formula; case; functional; remark; H − H(separated reactants) at 298 K [kJ/mol]
entrance-channel complex of the gas-phase AlH(CH3)2 + HCOOH → AlH(HCOO)(CH3) + CH4 protolysis; singlet; ωB97M-V//ωB97X-D3(BJ); not checked against measurements; -81.9
entrance-channel complex of the gas-phase TaF5 + HCl → TaClF4 + HF protolysis; singlet; r2SCAN-D4//ωB97X-D3(BJ); not checked against measurements; -26.5